Simulation summary

compound  symmetry  system  functional  remark  result
amorphous InGaZnO4 of low density (4.75 g/cm³)  -  hydroxyl's O at interstitial H (charge +1)  HSE06 ΔSCF on r2SCAN geometries  a learned potential made the glass; without the cell's charged background, about 0.2 eV higher per unit of positive charge; some sites aren't minima in HSE06; some sites include a lasting rearrangement of the glass  mean O 1s core-level binding-energy shift over 32 sites (relative to the O mean in the defect-free film) 1.74 eV; O 1s core-level binding energy shift relative to the O average in the defect-free film (minimum over 32 sites) 0.92 eV; O 1s BE shift vs. the defect-free film's O mean (highest of 32 sites) 2.34 eV; ΔBE(O 1s) vs. the defect-free film's O mean, avg. of the 4 sites bonded to 1 Ga + 1 Zn 1.76 eV; O 1s XPS binding-energy shift from the element's average in the defect-free film (mean over the 4 sites 2-fold coordinated by In) 1.62 eV; ΔBE(O 1s) vs. the defect-free film's O mean, avg. of the 3 sites bonded to 2 In + 1 Ga 1.62 eV
amorphous InZnO_x (In/Zn = 1/3)  -  O atom (of a hydroxyl; neighbours Zn at 2.04 Å (which has 5 O), Zn at 2.10 Å (4 O), In at 2.32 Å (6 O); H at 0.970 Å; 0.97 Å from the defect) at interstitial H (charge +1; as a hydroxyl; nearest metals Zn at 2.4 Å, Zn at 2.4 Å, Zn at 2.4 Å, In at 2.5 Å and In at 2.7 Å)  HSE06 ΔSCF on r2SCAN geometries  a learned potential made the glass; without the cell's charged background, about 0.2 eV higher per unit of positive charge  ΔBE(O 1s) relative to the O mean in the defect-free film 1.50 eV
(001)Si/SiO2 structure  -  O atom (bonded to 2 Si at 1.62 to 1.63 Å with an angle of 131°; 3.3 Å from the defect's centre; 3.0 Å into the amorphous SiO2 from the interface) at a Si dangling bond (backed by three Si, a model of the Pb1 centre) with added SH (charge 0; 0.4 Å into the amorphous SiO2 from the interface) in a stack  HSE06 ΔSCF  atoms' shifts narrowly missed their lab check; one small model of the interface  O 1s chemical shift relative to the same atom in the absence of the defect -0.01 eV
amorphous 10:1:1 indium-gallium-zinc oxide  -  O atom (neighbours In at 2.15 Å (which has 3 O), In at 2.17 Å (5 O), In at 2.19 Å (5 O), In at 2.37 Å (6 O); 2.45 Å from the defect) at an O vacancy (charge 0; the missing O was bonded to 3 In; nearest metals In at 1.5 Å, In at 1.9 Å, In at 2.6 Å, In at 3.0 Å and In at 3.5 Å)  HSE06 ΔSCF on r2SCAN geometries  not checked against measurements; a learned potential made the glass  ΔBE(O 1s) relative to the O mean in the defect-free film 0.10 eV
monoclinic HfO2  P21/c  Pd_Hf defect, charge -2, atom: O with 3 Hf at 2.03 to 2.15 Å, 3.1 Å from the defect  r2SCAN ΔSCF  such values missed their lab check  oxygen 1s core-electron binding energy minus its value at the same site in the defect-free lattice -1.21 eV; O 1s core-level binding energy shift relative to the average over O sites in the perfect crystal -0.96 eV; initial-state component of the oxygen 1s XPS chemical shift, referenced to the same crystallographic site in the defect-free host -1.15 eV; ΔEB(O 1s) due to final-state effects (vs. the same site in the pristine host) -0.06 eV
amorphous InGaZnO4 capped with amorphous Al2O3  -  O atom (bonded to 3 Al at 1.76 to 1.89 Å; 2.7 Å from the defect's centre; 2.4 Å into the amorphous Al2O3 from the interface) at an O vacancy (charge +2; 2.0 Å into the amorphous Al2O3 from the interface) in a stack  HSE06 ΔSCF  atoms' shifts narrowly missed their lab check; one small model of the interface; includes a wider rearrangement of the stack  O 1s chemical shift relative to the same atom in the absence of the defect 0.15 eV
amorphous InGaO_x (In/Ga = 3/1)  -  O atom (neighbours Ga at 1.98 Å (which has 4 O), In at 2.18 Å (5 O), In at 2.27 Å (4 O), In at 2.53 Å (6 O); 2.58 Å from the defect) at an O vacancy holding one H (charge +1; as H on metal; the missing O was bonded to 1 In and 2 Ga; nearest metals Ga at 2.1 Å, In at 2.3 Å, Ga at 2.7 Å, Ga at 3.3 Å and In at 3.5 Å)  HSE06 ΔSCF on r2SCAN geometries  not checked against measurements; a learned potential made the glass; without the cell's charged background, about 0.2 eV higher per unit of positive charge  ΔBE(O 1s) relative to the O mean in the defect-free film -0.21 eV
amorphous In-Ga-Zn oxide (In:Ga:Zn = 2:1:1)  -  O atom (neighbours Zn at 1.89 Å (which has 3 O), Zn at 1.99 Å (4 O), In at 2.16 Å (4 O), In at 2.28 Å (6 O); 2.69 Å from the defect) at an O vacancy (charge 0; the missing O was bonded to 2 In and 2 Zn; nearest metals Zn at 1.6 Å, In at 1.9 Å, In at 2.2 Å, Zn at 2.4 Å and In at 3.5 Å)  HSE06 ΔSCF on r2SCAN geometries  not checked against measurements; a learned potential made the glass  ΔBE(O 1s) relative to the O mean in the defect-free film 0.45 eV
alpha-quartz SiO2  P3221  Nb_Si defect, charge +1, atom: O with 1 Si at 1.65 Å and 1 Nb at 1.83 Å, 1.8 Å from the defect  PBEsol ΔSCF on r2SCAN geometries  such values missed their lab check  O 1s XPS chemical shift relative to the defect-free host 0.97 eV
amorphous GaZnO_x (Ga/Zn = 1/2)  -  O atom (neighbours Zn at 1.90 Å (which has 4 O), Zn at 1.91 Å (3 O), Zn at 1.93 Å (4 O); 2.94 Å from the defect) at an O vacancy holding two H (charge 0; as two H on metals; the missing O was bonded to 1 Ga and 3 Zn; nearest metals Zn at 1.6 Å, Ga at 1.9 Å, Zn at 1.9 Å, Zn at 3.0 Å and Zn at 3.2 Å)  LAK ΔSCF on r2SCAN geometries  not checked against measurements; a learned potential made the glass  ΔBE(O 1s) relative to the O mean in the defect-free film -1.17 eV
a-HfO2 between two TiN(001) contacts (5.2 extra O/nm²)  -  O atom (bonded to 1 Al at 1.77 Å and 2 Hf at 2.12 to 2.16 Å; bonded to the added Al; 2.1 Å into the amorphous HfO2 from the electrode's outer plane) at Al on Ti's site (0.9 Å outside the electrode's outer plane) in a stack  LAK ΔSCF on r2SCAN geometries  atoms' shifts narrowly missed their lab check; one small model of the interface; the stack has a lower, rebuilt form; includes a wider rearrangement of the stack; atoms move off their sites  O 1s chemical shift relative to the same atom in the absence of the defect 0.67 eV
beta-Ga2O3  -  Mg_Ga-V_O complex, charge -1, on the O site with 3 Ga at 1.84 to 1.94 Å and the Ga site with 6 O at 1.94 to 2.07 Å, atom: O with 2 Ga at 1.81 to 1.91 Å and 1 Mg at 1.97 Å, 2.0 Å from the defect  r2SCAN ΔSCF  such values missed their lab check  oxygen 1s core-electron binding energy minus its value at the same site in the defect-free lattice -0.77 eV; O 1s core-level binding energy shift relative to the average over O sites in the perfect crystal -1.00 eV; initial-state component of the oxygen 1s XPS chemical shift, referenced to the same crystallographic site in the defect-free host -0.87 eV; ΔEB(O 1s) due to final-state effects (vs. the same site in the pristine host) 0.10 eV
amorphous In-Zn oxide (In:Zn = 5:1)  -  O atom (neighbours Zn at 2.05 Å (which has 4 O), In at 2.09 Å (6 O), In at 2.09 Å (6 O), In at 2.19 Å (6 O)), defect-free, quenched sample 2  HSE06 ΔSCF on r2SCAN geometries  not checked against measurements; a learned potential made the glass  ΔBE(O 1s) relative to the O mean in the defect-free film 0.07 eV
amorphous In3GaZn2O8 capped with amorphous Al2O3  -  O atom (bonded to 1 Sn at 2.11 Å and 2 In at 2.15 to 2.22 Å; bonded to the added Sn; 6.7 Å into the amorphous In3GaZn2O8 from the interface) at Sn on In's site with added H (charge +2; 7.1 Å into the amorphous In3GaZn2O8 from the interface) in a stack  PBEsol ΔSCF on HSE06 geometries  atoms' shifts narrowly missed their lab check; one small model of the interface  O 1s chemical shift from the average binding energy in the bulk-like region of the amorphous In3GaZn2O8 in the absence of the defect 0.64 eV; initial-state contribution to the O 1s core-level shift relative to the mean line position inside defect-free amorphous In3GaZn2O8 0.71 eV; screening contribution to the O 1s binding-energy shift with respect to the average inside the a-In3GaZn2O8 without the defect -0.07 eV
alpha-Al2O3  -  vanadium incorporated on the Al sublattice, charge +2, atom: O with 1 V at 1.77 Å and 3 Al at 1.93 to 2.13 Å, 1.8 Å from the defect  HSE06 ΔSCF on r2SCAN geometries  such values missed their lab check  O 1s XPS chemical shift relative to the defect-free host 1.43 eV
bare Mo(110) slab  -  O atom (in C10H14CuO4; bonded to C, and to 2 Mo of the surface; O-C 1.32 Å, O-surface Mo 2.17 to 2.22 Å) of the adsorbed product of the step Cu(acac)2 → Cu(acac)* + acac*, coverage 0.89 per nm²  PBEsol ΔSCF on r2SCAN+rVV10 geometries  not checked against measurements; the product may have lower forms  oxygen 1s core-electron binding energy shift (ΔCEBE) from O bonded to 2 H in gaseous H2O, after addition of the work function of the surface without adsorbate -2.82 eV